Relaxed structures from a DFT study of the gas-phase reaction RuO4 + SiF(OSiH3)3 → RuO3(OSi(OSiH3)3)F; second reactant: a molecular model of a fluoride, surface modeled: silica

They can include metastable forms and fragments. Learned potentials proposed many of the starting structures.

A free molecule (1 F, 9 H, 7 O, 1 Ru and 4 Si atoms, singlet), relaxed in ωB97X-D3(BJ):
22
pbc="F F F"
Ru 1.667 1.736 -0.315
F 3.537 2.045 -0.236
O 2.124 0.071 -0.396
O 1.631 2.825 1.036
O 1.304 2.398 -1.748
O -0.032 1.197 0.322
Si -0.739 -0.267 -0.002
O -2.297 -0.093 0.361
Si -3.301 1.138 0.798
H -3.189 2.254 -0.174
H -4.684 0.606 0.8
H -2.944 1.623 2.154
O -0.056 -1.418 0.894
Si 1.062 -1.645 2.08
H 0.409 -2.347 3.211
H 1.576 -0.33 2.54
H 2.173 -2.467 1.548
O -0.561 -0.604 -1.57
Si 0.377 -1.49 -2.594
H -0.509 -2.129 -3.595
H 1.327 -0.578 -3.277
H 1.123 -2.525 -1.838

A free molecule (1 F, 9 H, 7 O, 1 Ru and 4 Si atoms, triplet), relaxed in ωB97X-D3(BJ):
22
pbc="F F F"
Ru 1.762 1.815 -0.325
F 3.532 1.981 0.298
O 2.105 0.149 -0.632
O 1.469 2.567 1.315
O 1.75 2.743 -1.646
O -0.053 1.417 -0.034
Si -0.774 -0.067 -0.241
O -2.353 0.195 -0.088
Si -3.328 1.079 0.905
H -3.492 2.446 0.353
H -4.643 0.4 0.973
H -2.725 1.157 2.26
O -0.247 -1.093 0.882
Si 0.987 -1.468 1.904
H 0.398 -2.109 3.104
H 1.702 -0.229 2.299
H 1.922 -2.404 1.237
O -0.453 -0.603 -1.725
Si 0.422 -1.745 -2.527
H -0.509 -2.543 -3.36
H 1.411 -1.062 -3.395
H 1.116 -2.627 -1.558
